crystal, system, theory, remark, result
α-cristobalite SiO2(101) with 2.4 OSiMe3 and 2.4 OH per nm², "C atom (in a molecule with no bond to the surface; bonded to 3 F and C) of intact adsorbed CF3COOH, coverage 0.61 per nm²", PBEsol ΔSCF on r2SCAN+rVV10 geometries, "its lab check passed, but had no case like this; one of several forms of this termination; at best metastable, as a reacted form is lower", "core-level C 1s binding energy (from the vacuum level of the adsorbate-free surface, calibrated to one measured line) 297.65 eV"
amorphous HfO2 with 6.7 F atoms/nm², "C atom (bonded to 3 H and Ga; C-Ga 1.99 Å) of intact adsorbed GaMe3, at a coverage of 0.84/nm²", r2SCAN ΔSCF on r2SCAN+rVV10 geometries, "its lab check passed, but had no case like this; one small patch, and a learned potential made the glass; the surface is metastable, as it has a lower form", "core-level C 1s binding energy (from the vacuum level of the adsorbate-free surface, calibrated to one measured line) 289.18 eV"
hydroxylated α-Al2O3(0001) slab carrying 15.3 bridging OH groups per square nanometer of surface, "C atom (in C5H5Co; bonded to H, 2 C and Co; one of 5 alike) of the adsorbed product of the step O-H* + CoCp2 → O-Co(C5H5)* + CpH, at a coverage of 0.73/nm²", PBEsol ΔSCF on r2SCAN+rVV10 geometries, "its lab check passed, but had no case like this; the program warned about the relaxation's electronic state; the product may have lower forms", "core-level C 1s binding energy (from the vacuum level of the adsorbate-free surface, calibrated to one measured line) 288.40 eV"
"hydroxylated monoclinic ZrO2(-111), with 4.5 bridging OH per nm²", "C atom (in C2H6NZr; bonded to 3 H and N; one of 2 alike) of the adsorbed product of the step O-H* + (O)2Zr(NMe2)2* → (O)3Zr(NMe2)* + HNMe2 (earlier: Zr(NMe2)4 binds at O-H and loses NMe2 as HNMe2, then the grafted group loses NMe2 as HNMe2 to another O-H), coverage 0.75 per nm²", HSE06 ΔSCF on r2SCAN+rVV10 geometries, "its lab check passed, but had no case like this; the product may have lower forms", "core-level C 1s binding energy (from the vacuum level of the adsorbate-free surface, calibrated to one measured line) 290.05 eV"
Ru(0001) with one hcp-bound O atom per four top-layer Ru atoms (2×2 periodicity), "C atom (bonded to 2 H and 2 C) of intact adsorbed CpH, at a coverage of 0.99/nm²", RPBE ΔSCF on r2SCAN+rVV10 geometries, "its lab check passed, but had no case like this; a bond of the surface opens", "core-level C 1s binding energy (from the Fermi level, calibrated to one measured line) 284.32 eV"